Calculated properties

crystal, case, functional, remark, "overall barrier (largest rise from any state to a later one, desorption included) [eV]"
HfF₄(100), "ligand transfer F* + HCOOH → HCOO* + HF, which hands HCOO to a top Hf atom (originally bonded to 6 F), 1.52 nm^2 surface supercell", rev-vdW-DF2//r²SCAN+rVV10, r2SCAN+rVV10 missed its lab check on barriers; the product has a lower form, 1.64
a-SiO₂ slab with a trimethylsilyloxy surface density of 2.1/nm² and a surface OH density of 2.1/nm², "etch step (*O)3Si(OSi(CH3)3) + HF(g) + NH3(g) → (*O)2SiF(OSi(CH3)3) + *OH + NH3(g) (HF breaking the Si-O back bond, with NH3 as the proton's relay), at the Si atom initially coordinated to four O atoms at 1.59, 1.61, 1.65 and 1.65 Å, breaking the 1.61 Å bond, 1.45 nm² supercell", HSE06-D3(BJ)//r²SCAN+rVV10 with a CCSD(T) cluster correction, r2SCAN+rVV10 missed its lab check on barriers; a better way to the gas may need less; one patch of a glass that a learned potential made; one site of one small amorphous model, 1.17